At the DFT-r2SCAN level, U3Fe2Si7 [Cmmm] shows a bulk modulus of 128 GPa. According to r2SCAN+U, MnInO3 (indium manganite) [No. 2] has a mean electron effective mass of 4.40 m_e. According to r2SCAN+rVV10, Cu1 In2 Na1 Se4 [No. 82] has a quadrupole coupling size (Cu) of 9.95 MHz, a highest NQR line (Cu) of 4.98 MHz, a field gradient Vzz (Se) of -24.6 ×10²¹ V/m² and a field gradient's asymmetry (Se) of 0.45. According to r2SCAN+rVV10, Cu6 Nb1 Ta1 Te8 [No. 115] has an electrons per atom (filled shells, Cu 3d) of 9.8, a band centre from the valence band top (filled shells, Cu 3d) of -2.57 eV, an electrons per atom (filled shells, Ta 5d) of 4.1, a band centre from the valence band top (filled shells, Ta 5d) of -2.66 eV, an electrons per atom (filled shells, Nb 4d) of 4.4 and a band centre from the valence band top (filled shells, Nb 4d) of -2.57 eV. According to r2SCAN with spin–orbit coupling, Ba(BF4)2 (barium tetrafluoroborate) [No. 12] has a valence spin splitting of 0.00 meV, a valence spin splitting coefficient α of 0.00 eV Å, a conduction spin splitting of 0.00 meV and a conduction spin splitting coefficient α of 0.00 eV Å. According to DFT-r2SCAN, TiRhCu [Pnma] has a reflectance (450 nm) of 51 %, a reflectance (550 nm) of 54 %, a reflectance (633 nm) of 53 % and a reflectance (650 nm) of 53 %. At the r2SCAN+rVV10 level, Ag1 Fr1 Mg1 S2 [No. 67] shows an electron mass (along b) of 0.42 m_e, an electron mass (along a) of 0.44 m_e and an electron mass (along c) of 0.63 m_e. At the DFT-r2SCAN level, Ca1 Ga1 Rh2 Y1 [No. 44] shows a field gradient Vzz (Ca) of -2.58 ×10²¹ V/m², a field gradient's asymmetry (Ca) of 0.22, a quadrupole coupling size (Ca) of 2.54 MHz, a highest NQR line (Ca) of 0.542 MHz, a field gradient Vzz (Y) of -5.94 ×10²¹ V/m² and a field gradient's asymmetry (Y) of 0.80. At the r2SCAN+rVV10 shifted to the HSE06 gap level, Ba2 Ce1 S5 Zn1 [No. 36] shows a calculated onset above band gap of 0.46 eV, an onset of direct absorption at 10 per μm of 2.83 eV, a direct absorption at 589 nm of 0.013 per μm and an efficiency of an ideal solar cell 0.5 μm thick by direct absorption of 12.7 %. At the DFT-r2SCAN level, Ag1 Au1 La2 Si2 [No. 187] shows a bulk modulus of 87 GPa. According to r2SCAN+rVV10, Br2 Cs2 F4 Se1 [No. 139] has a field gradient Vzz (Cs) of 7.61 ×10²¹ V/m², a field gradient's asymmetry (Cs) of 0.00, a quadrupole coupling size (Cs) of 0.631 MHz, a highest NQR line (Cs) of 0.135 MHz, a field gradient Vzz (Se) of -24.9 ×10²¹ V/m² and a field gradient's asymmetry (Se) of 0.00. According to r2SCAN shifted to the HSE06 gap, Ag1 Li1 Pa2 S6 [No. 146] has a calculated onset above band gap of 0.10 eV, an onset of direct absorption at 10 per μm of 2.24 eV, a direct absorption at 589 nm of 0.00 per μm and an efficiency of an ideal solar cell 0.5 μm thick by direct absorption of 18.0 %.